Simulation summary

Crystal	Symmetry	Method	Remark	net magnetic moment μ [Bohr magnetons per atom]	lab value
Sr2Ir3Ga9	C2/c	r2SCAN	-	0.00	-
SrNb6O16	Amm2	HSE06	-	0.00	-
Hf3PSe3	I4132	r2SCAN+rVV10	-	0.00	-
Pb2WO5	P21/c	r2SCAN+rVV10	-	0.00	-
Sn3WO6	P1	r2SCAN	-	0.00	-
strontium germanate (SrGeO3)	Pm-3m	PBE0	-	0.00	-
La3Si4	Immm	r2SCAN	the magnetic order is undecided	0.09	-
CaPd2Al	P63/mmc	r2SCAN	-	0.00	-
TiNb2O6	Pmn21	r2SCAN	-	0.00	-
lanthanum orthoferrite (LaFeO3)	-	r2SCAN+U	-	0.00	saturation moment per atom = 0.0088 μB (orthorhombic perovskite, single crystal, in a saturating field, weak ferromagnetic moment of canted antiferromagnet, bulk)
Sc3GaO6	Ia-3	r2SCAN+U	-	0.00	-
HfZr2N	C2221	r2SCAN	-	0.00	-